Calculated properties

## second intermediate in the aqueous oxidation of the Si-Si bond of SiH2(NH2)-SiH3 (a cluster model of silicon-rich nitride) by HO2⁻, 3 further explicit waters, etchant at 1 mol/L, multistep oxidation; at this point: adduct
ωB97M-V/SMD//B3LYP-D4 results
Si-Si Wiberg bond order (bond to the leaving group): 0.89
intrinsic atomic orbital charge on the central Si: 0.89 e
intrinsic atomic orbital charge on the leaving Si: 0.27 e
Si-O Wiberg bond order (new bond): 0.41